Computed values

| Formula | Space group | Case | Functional | Remark | Computed band gap [eV] |
|---|---|---|---|---|---|
| (101)-oriented Al2 Ba1 Te4 surface | P4/nbm | film thickness 10.5 Å | HSE06 | doubtful: the cells may differ in a second way, such as a distortion that only some of them made, so their differences needn't come from the stated change | 2.40 |
| (110)-oriented Cl6 K2 S1 surface | C2/m | film thickness 11.1 Å | r²SCAN+D3(BJ) | - | 2.37 |
| (101)-oriented Sn2 V1 surface | I4/mcm | film thickness 4.1 Å | HSE06 | - | 0.00 |
| Ti3Cu4Si2 | P-62m | (10-10) surface, 20.9 Å film | HSE06 | - | 0.00 |
| (110)-oriented Co2 Fe3 Pd1 surface | P4/mmm | film thickness 7.7 Å | optB88-vdW | - | 0.00 |
| Cl2 Mn1 O2 Sn2 | C2/m | - | HSEsol | not the ground state | 2.60 |
| N1 Zr4 | - | (110) film, thickness ~11 Å, Hf replacing the outermost Zr atoms | HSE06 | - | 0.00 |
| ZrTa2Si2 | P4/mbm | - | HSE06 | - | 0.00 |
| (100)-oriented Pd3 Pt4 Sb1 surface | I4/mmm | film thickness 6.0 Å | HSE12s | - | 0.00 |
| Cd1 Na1 P1 | F-43m | - | HSE06 | - | 0.84 |
| Mn2Fe5Al | I4/mmm | (100) surface, 5.8 Å film | HISS | - | 0.00 |
| Cr1 Nb2 Zr1 | Cmmm | - | HSE06 | - | 0.00 |